DFT results

Crystal  Space group  Case  Method  Remark  Result
Mo1 S4 Ta1  #160  neutral H interstitial defect, 24-atom cell  vdW-DF-C09  -  near-Fermi-level density of states (DOS, window half-width ≈ 0.4 eV) 0.246 states/eV per atom
Al3 Cu3 Pt4  #156  neutral missing Pt atom (next to 4 Al and 4 Cu), 30-atom cell  rev-vdW-DF2  -  near-Fermi-level density of states (DOS, window half-width ≈ 0.4 eV) 0.368 states/eV per atom
HfTaMn2  P4/mmm  (110) surface, 6.5 Å film  HSE06  -  near-Fermi-level density of states (DOS, window half-width ≈ 0.2 eV) 0.558 states/eV per atom; degree of spin polarisation around E_F -38.33 %; largest local magnetic moment (spin contribution) 3.403 Bohr magnetons
Cu2 Rh1(0001)  #164  12.5 Å film  HSE06  -  near-Fermi-level density of states (DOS, window half-width ≈ 0.2 eV) 0.530 states/eV per atom
Ag1 As1 Na2 S4  #82  -  r2SCAN  -  average volume per atom 23.1 Å^3/atom
NaCrSi2O6 pyroxene  -  neutral antisite Na on the Cr sublattice, 40-atom cell  EV93  -  net spin magnetization integrated over the cell 7.004 Bohr magnetons; largest local magnetic moment (spin contribution) 2.458 Bohr magnetons
W4STe7  P3m1  neutral S-on-Te antisite (site 1 of 7), 36-atom cell  HSE06  -  theoretical maximum gap around the Fermi energy 0.413 eV; theoretical highest occupied to lowest unoccupied eigenvalue gap 0.413 eV
Cu1 Sc2 Y1  -  thin film exposing the (110) face, about 8 Å thick (on the ordered crystal's own axes), with Li for the outermost Sc  HSE06  -  near-Fermi-level density of states (DOS, window half-width ≈ 0.2 eV) 0.772 states/eV per atom
A15 V3Al  -  Re on the Al site, 1 in 8  PBEsol  -  energy of substitution -0.83 eV
Hf2 Si4 Ti3  #14  vanadium on the Hf site, 1 in 8  PBEsol  -  near-Fermi-level density of states (DOS, window half-width ≈ 0.4 eV) 0.566 states/eV per atom
Ca1 Nb2 Ru3  #123  Ir on the Ru site (14-fold site), 1 in 12  AM05  -  near-Fermi-level density of states (DOS, window half-width ≈ 0.4 eV) 0.797 states/eV per atom
A15 niobium-tin  #223  Pt on the Nb site, 1 in 24  r2SCAN+SOC  -  near-Fermi-level density of states (DOS, window half-width ≈ 0.4 eV) 0.903 states/eV per atom
Co2 Cu1 Zr2(101)  #127  12.2 Å film  r2SCAN+rVV10  -  surface energy γ 2.11 J m⁻²
C6 Ca1  #194  B on the C site, 8.33% B  PBEsol  -  near-Fermi-level density of states (DOS, window half-width ≈ 0.4 eV) 0.205 states/eV per atom
Co1 In1 Sc2(110)  #123  8.9 Å film  PBEsol  -  magnetic moment per atom 0.01 μ_B/atom
Nb2Ru3Al  P4/mmm  -  PET-OMat-S (machine-learned potential)  without LO-TO splitting  highest optical phonon frequency at Γ 344 1/cm
Al1 N3 Sc1 Y1  #8  -  MACE-MPA-0 (machine-learned potential)  -  ΔE_f -1.47 eV/atom
Ge1 Si2 Sn3  #8  -  B1WC  -  theoretical maximum gap around the Fermi energy 0.839 eV; theoretical highest occupied to lowest unoccupied eigenvalue gap 0.839 eV
Cu2CdSiS2Te2  Fmm2  (110) surface, 5.8 Å film  r2SCAN  -  surface energy γ 0.32 J m⁻²
Co7 Ti2(001)  #69  17.4 Å film  PBEsol  -  theoretical energy band gap 0.00 eV
Mo1 Ti5 Zn4  #123  neutral antisite Mo on the Ti sublattice (site 3 of 3), 40-atom cell  r2SCAN  -  near-Fermi-level density of states (DOS, window half-width ≈ 0.4 eV) 0.723 states/eV per atom
α-FeMoO4  C2/m  Bi substituting for Fe (site 1 of 2), 1 in 4  PBEsol+DMFT  -  max. long-lived d moment (PM state) 3.842 Bohr magnetons; instantaneous d-shell moment (maximum over sites) 3.877 Bohr magnetons
Ag1 Ba1 F6(010)  #12  3.8 Å film  r2SCAN  -  theoretical energy band gap 0.00 eV
Ca2 Co4 Ge3 P1  #99  neutral missing Co atom (next to 4 Ge), 40-atom cell  r2SCAN+rVV10  -  near-Fermi-level density of states (DOS, window half-width ≈ 0.4 eV) 0.515 states/eV per atom; degree of spin polarisation around E_F 13.45 %; net spin magnetization integrated over the cell 3.519 Bohr magnetons; largest local magnetic moment (spin contribution) 0.655 Bohr magnetons
Ga7 Pt2 Sc1  #69  -  rev-vdW-DF2  -  near-Fermi-level density of states (DOS, window half-width ≈ 0.4 eV) 0.278 states/eV per atom
YNi4Ga2Al  R-3m  (10-10) surface, 5.8 Å film  PBEsol  -  WF 4.14 eV
PbS2  Pnnm  (010) surface, 10.5 Å film  HSE06  -  average nearest-neighbor distance 2.326 Å; distance between the top and bottom atomic planes of the slab 7.513 Å; minimum atomic pair distance r_min 2.064 Å
Pt5 Sb1 Sn1  #123  Si on the Sb site, 1 in 4  PBEsol  -  energy of substitution -1.04 eV
Ag5 Pt1  -  thin film exposing the (10-10) face, about 13 Å thick ({11-20} on the underlying hexagonal axes), with Hg for the outermost Ag  HISS  -  near-Fermi-level density of states (DOS, window half-width ≈ 0.2 eV) 0.234 states/eV per atom
Y3ScAg2  P4/mmm  (110) surface, 5.0 Å film  PBEsol  -  WF 3.08 eV
double perovskite Ca2ScOsO6(010)  -  5.6 Å film  r2SCAN  not the ground state  electron affinity 3.58 eV
LaPd2SbP  P4/nmm  -  r2SCAN  -  ΔE_f -1.04 eV/atom